Computed values

When the (100) face of Ga$_2$In$_2$S$_3$Se$_3$ in C2, monoclinic (14.3 Å film) is calculated with DFT-PBEsol, the CBM depth below vacuum is 5.39 eV.
We ran DFT-r2SCAN on a neutral Ar interstitial (Ar$_{\mathrm{i}}$) in BiNa$_2$Cs in R$\bar{3}$m, rhombohedral (32-atom cell) and found that its largest displacement magnitude among host-lattice atoms is 0.872 Å.
We ran DFT-r2SCAN on NbVNi6 in Pmm2 and found that its DOS near E$_F$ (about ±0.4 eV) is 0.740 states/eV per atom.
When the (11-20) surface of BaFeO6I in P312 (7.9 Å film) is calculated with HSE12s (remark: not the ground state), the magnetic moment is 0.41 μB/atom.
When a neutral Nb vacancy in NbW4Mo5 in P4/mmm (40-atom cell, from the pure elements) is calculated with PET-MAD-S 1.6 (machine-learned potential), the formation energy E$_f$ is 3.74 eV.
We ran DFT-r2SCAN on Cd$_3$MgSeTe$_3$ in R3m, rhombohedral and found that its unit-cell edge length a is 4.533 Å and its c lattice constant is 44.49 Å.
We ran DFT-PBEsol on a neutral Pb interstitial in Pb7SSe2Te4 in P1 (28-atom cell, from the pure elements) and found that its formation energy E$_f$ is 2.10 eV.
We ran BEEF-vdW on the (100) surface of MnPt2Cu6 in C2/m (21.0 Å film) (remark: not the ground state) and found that its work function is 4.48 eV.
When neutral antisite S on the Te sublattice (S$_{\mathrm{Te}}$) in a sheet of Ga$_2$TeS (32-atom cell) is calculated with r2SCAN+D3(BJ)-ATM (remark: doubtful), the CBM depth below vacuum is 4.10 eV.
We ran DFT (LDA) on the (10$\bar{1}$1) face of discandium carbide in R$\bar{3}$m, rhombohedral (14.1 Å film) and found that its DOS near E$_F$ (about ±0.2 eV) is 0.947 states/eV per atom.
We ran DFT-PBEsol on CaNi4Ge6 in I-42m and found that its second-order elastic constant C$_{33}$ is 199.7 GPa, its second-order elastic constant C$_{44}$ is 50.34 GPa, its polycrystalline Poisson's ratio ν (Hill average) is 0.330, its polycrystalline P-wave velocity is 5.007 km s⁻¹, its v$_t$ (polycrystal) is 2.524 km s⁻¹ and its Debye characteristic temperature from elastic data is 338.4 K.
We ran DFT-r2SCAN on a Si substitutional on Sb (Si$_{\mathrm{Sb}}$) in BaKSb in F$\bar{4}$3m, cubic (1 in 8) and found that its unit-cell edge length a is 8.215 Å, its average nearest-neighbor distance at the 8-coordinate dopant site is 3.508 Å and its relative change in mean atomic volume is -1.148 %.
When Sn$_4$Ge$_3$Si$_5$ in P3m1, trigonal is calculated with DFT-HSE06, the theoretical highest occupied to lowest unoccupied eigenvalue gap is 0.080 eV.
We ran WC on a Cu substitutional on Ni (Cu$_{\mathrm{Ni}}$) (next to 4 C) in NiCsC$_2$N$_2$Cl in I4/mmm, tetragonal (1 in 4) (remark: doubtful) and found that its total magnetization of the cell is 3 μ_B.
When Li2HgSnTe4 in I-42m is calculated with DFT-PBEsol, the theoretical widest band gap in the vicinity of the Fermi level is 0.479 eV and the theoretical highest occupied to lowest unoccupied eigenvalue gap is 0.479 eV.
We ran SevenNet-l3i5 (machine-learned potential) on NiIrO$_4$ in I4$_1$md, tetragonal and found that its softest optical mode frequency at q = 0 (negative if unstable) is 58.94 cm-1.
When Al$_3$Ru$_4$Mo in P4/mmm, tetragonal is calculated with DFT-PBEsol, the DOS near E$_F$ (about ±0.4 eV) is 0.447 states/eV per atom.
We ran DFT-PBEsol on the (010) face of yttrium niobate in P2/c, monoclinic (5.4 Å film) and found that its surface energy per unit area is 1.42 J/m2.
When a thin film exposing the (100) face of InNi$_2$Sc$_2$ (about 7 Å thick (on the ordered crystal's own axes)) is calculated with vdW-DF2, the work function is 3.09 eV.
We ran DFT-r2SCAN on a Ni substitutional on Ir (Ni$_{\mathrm{Ir}}$) (site 2 of 2) in Ir$_4$MnV$_3$ in Cmmm, orthorhombic (1 in 16) (remark: doubtful) and found that its DOS near E$_F$ (about ±0.4 eV) is 0.719 states/eV per atom, its spin polarization near the Fermi level is -21.92 %, its total magnetization of the cell is 1.607 μ_B and its maximum spin magnetic moment on a single atom is 3.382 μ_B.
When InPd$_3$Nb$_{12}$ in Pmmm, orthorhombic is calculated with DFT-r2SCAN, the DOS near E$_F$ (about ±0.4 eV) is 1.036 states/eV per atom.
When a N substitutional on O (N$_{\mathrm{O}}$) (2-fold site) in lithium niobate in Pm, monoclinic (1 in 18) is calculated with DFT-r2SCAN, the total magnetization of the cell is 1 μ_B and the maximum spin magnetic moment on a single atom is 0.542 μ_B.
We ran HSE03 on Co$_2$LaBaO$_5$ in P4/mmm, tetragonal and found that its theoretical band gap E$_g$ is 0.00 eV.
We ran PET-OMAD-S (machine-learned potential) on Sn$_2$Si$_5$C in Cm, monoclinic and found that its softest optical mode frequency at q = 0 (negative if unstable) is 78.71 cm-1.